DFT results

[hybrid DFT (HSE06)] Sr2SnO4 (Cmce), Cd substituting for Sn, 1 in 4 (remark: doubtful): substitution energy = 6.25 eV
[optB88-vdW] Y2CI2 (P-3m1), 2D slab, layer count 2: mean electron effective mass = 0.32 m_e
[mBEEF] rubidium thallium sulfide (RbTlS5) (Cm), neutral missing thallium atom (v_{Tl}), 28-atom supercell: net spin moment of the cell = 1 μB, largest spin moment on one atom = 0.191 μB
[TASK] potassium gadolinium telluride (KGdTe2) (R-3m): largest spin moment on one atom = 6.786 μB
[DFT (r2SCAN)] Cs3MnO3 (P1), Ba substituting for Cs (5-fold site), 1 in 12: lattice constant a = 7.102 Å, lattice constant b = 7.271 Å, lattice constant c = 7.316 Å, mean distance from the doped site to its 5 nearest neighbours = 2.677 Å, change in volume per atom = -0.191 %
[HSEsol] hafnium chromium nitride (Hf2CrN3) (Immm), (001) slab, film 4.6 angstroms in thickness: work function = 3.55 eV
[DFT (r2SCAN)] MnAl4, (110) film, about 9 Å thick ({210} on the underlying cubic axes), with Tl for the outermost Al: net magnetic moment = 0.47 μB/atom
[BEEF-vdW] BaAl2Po4 (I422): hole mass (harmonic mean over directions) = 0.252 m_e
[hybrid DFT (HSE06)] potassium lithium tin telluride (K2Li2SnTe4), thin film exposing the (110) face, ~9 Å thick, indexed on the ordered crystal's axes, outermost Te replaced by Se: computed smallest direct gap = 2.328 eV
[DFT (PBEsol)] (100) GdCuOSe surface (P4/nmm), film 3.9 angstroms in thickness: electron affinity = 3.63 eV
[r²SCAN+SOC] intermetallic IrAl3 (P63/mmc), arsenic atom occupying an iridium lattice site (As_{Ir}), x_As = 5.56%: density of states within about 0.4 eV of the Fermi level = 0.189 states/eV per atom
[hybrid DFT (HSE06)] MnFeGe (Pmmn), (010) surface, 3.8 Å film: largest spin moment on one atom = 4.253 μB